{"formula": "CH₂OH* dissociation to HCHO* and H* on NiSi(010) with mixed Ni/Si termination (indexed with b < a < c)", "xc": "optB88-vdW//rev-vdW-DF2", "remark": "not checked against measurements", "ΔrE for separately adsorbed species [eV]": -0.89}
{"formula": "the reaction Mo(N(CH3)2)3* → Mo(N(CH3)2)2* + N(CH3)2* on Mo(110)", "xc": "optB88-vdW//rev-vdW-DF2", "remark": "this method puts whole depositions too far uphill", "ΔrE for separately adsorbed species [eV]": -0.78}
{"formula": "decomposition of surface-bound SiCl₂ to surface-bound SiCl and Cl on Rh(111) with 7.9 coadsorbed CO per nm²", "case": "in-plane cell area 1.01 nm²", "xc": "r2SCAN+rVV10//rev-vdW-DF2", "remark": "not checked against measurements; the slab's lower magnetic state isn't used", "ΔrE for separately adsorbed species [eV]": -0.19}
{"formula": "bare α-quartz SiO2(0001), closed by siloxane bridges", "case": "reaction BCl3 → BCl2* + Cl* (dissociative adsorption), 1.44 nm² cell", "xc": "HSE06-D3(BJ)//r2SCAN+rVV10", "remark": "not checked against measurements; may be largely strain", "energy change on forming the product from the separated reactants [eV]": 2.62}
{"formula": "the reaction cyclo[C(CH2CH2)CHCHCHCHCH]* + O* → cyclo[C(CHCH2)CHCHCHCHCH]* + OH* on Ru(10-15)", "xc": "rev-vdW-DF2", "remark": "not checked against measurements", "ΔrE for separately adsorbed species [eV]": -0.35}
{"formula": "non-crystalline HfO₂ with 6.7 surface OH groups per square nanometer", "case": "reaction O-[C6H11]* + HfCl4 → O-HfCl3* + [C6H11]Cl at a full inhibitor layer of 3-hexyne (bound by hexyne + H* → C6H11*; 2.5 per nm²), A = 1.19 nm² per cell", "xc": "r2SCAN+rVV10", "remark": "not checked against measurements; one patch of a glass that a learned potential made", "energy of the adsorbed products relative to the separated reactants [eV]": -1.06}
{"formula": "reaction tmeda* + O* → CH3N(CH3)CH2CHN(CH3)CH3* + OH* on Ni(111)", "case": "tmeda: tetramethylethylenediamine", "xc": "rev-vdW-DF2", "remark": "not checked against measurements", "ΔrE for separately adsorbed species [eV]": -0.02}
{"formula": "bare (100) face of TiN", "case": "reaction [C4H7O]* + Mo(NtBu)2(NMe2)2 → NMe2* + [C4H7O]Mo(NtBu)2(NMe2)* (Mo(NtBu)2(NMe2)2 = bis(tert-butylimido)bis(dimethylamido)molybdenum) at a full inhibitor layer of butanal (bound by butanal → C4H7O* + ½ H2; 5.6 per nm²), less one molecule per cell,, A = 1.78 nm² per cell", "xc": "optB88-vdW//r2SCAN+rVV10", "remark": "not checked against measurements; a product has no bond to the surface, and might desorb; other bonds change too", "energy of the adsorbed products relative to the separated reactants [eV]": -0.44}
{"formula": "otherwise H-covered Ge(110)", "case": "reaction SnH3* → SnH* + H2(g) (elimination from an adsorbed fragment; the group's H leaves with one of its own H atoms) at two bonded surface atoms (Ge-SnH3 and Ge-H), 1.36 nm² cell", "xc": "rev-vdW-DF2//r2SCAN+rVV10", "remark": "not checked against measurements; the surface rearranged as it relaxed", "reaction energy to the separated products [eV]": 0.18, "E_rxn, adsorbed final state, no desorption [eV]": 0.13, "product desorption energy [eV]": 0.05}
{"formula": "decomposition of surface-bound SiH₃ to surface-bound SiH₂ and hydrogen adatom on Cu(111)", "xc": "optB88-vdW//rev-vdW-DF2", "remark": "not checked against measurements", "ΔrE for separately adsorbed species [eV]": 0.18}
{"formula": "H scission step SiH₂OC(CH₃)(CHC(CH₃)(O))* → SiHOC(CH₃)(CHC(CH₃)(O))* + H* on the Si termination of NiSi₂(111)", "xc": "rev-vdW-DF2", "remark": "not checked against measurements", "ΔrE for separately adsorbed species [eV]": -0.16}
{"formula": "non-crystalline InGaZnO₄ with 6.9 surface OH per nm²", "case": "reaction O-H* + Hf(NMe2)4 → O-Hf(NMe2)3* + HNMe2 (first ligand exchange), A = 1.16 nm² per surface cell", "xc": "RPBE//r2SCAN+rVV10", "remark": "not checked against measurements; one patch of a glass that a learned potential made", "energy of the separated products relative to the separated reactants [eV]": -0.67, "reaction energy at the most stable site found, from separated reactants to separated products [eV]": -0.37, "ΔE_rxn from the separated reactants to the adsorbed products, prior to desorption [eV]": -0.18, "product desorption energy [eV]": -0.49}
{"formula": "bare tungsten(110)", "case": "reaction WOCl4 → WOCl3* + Cl* at a full inhibitor layer of butanethiol (bound by BuSH → C4H9* + S* + ½ H2; 2.7 per nm²), A = 1.48 nm² per cell", "xc": "rev-vdW-DF2//r2SCAN+rVV10", "remark": "not checked against measurements; the inhibitors move aside, over an unknown barrier", "energy of the adsorbed products relative to the separated reactants [eV]": -2.12}
{"formula": "Si₃H₈* + Cl* -> SiH₃SiH₂SiH₂* + HCl* on Co/Si-terminated CoSi (100)", "xc": "RPBE//rev-vdW-DF2", "remark": "not checked against measurements; an adsorbate has partly split", "ΔrE for separately adsorbed species [eV]": 0.64}
{"formula": "unpassivated clean GaN(10-10) surface", "case": "reaction Zn(C2H5)2(g) → ZnC2H5* + C2H5* (dissociative adsorption; ZnC2H5 goes to the N atom and C2H5 to the Ga atom) at two top atoms that surface each other across a trough (bare Ga and bare N), A = 1.32 nm² per surface cell", "xc": "r2SCAN+rVV10", "remark": "not checked against measurements", "E_rxn (product vs. separated reactants) [eV]": -2.28}
{"formula": "reaction Ir(MeCp)(cod)* → Ir(MeCp)* + cod* on Ir(111)", "case": "cod: 1,5-cyclooctadiene", "xc": "optB88-vdW//rev-vdW-DF2", "remark": "this method puts whole depositions too far uphill", "ΔrE for separately adsorbed species [eV]": -2.05}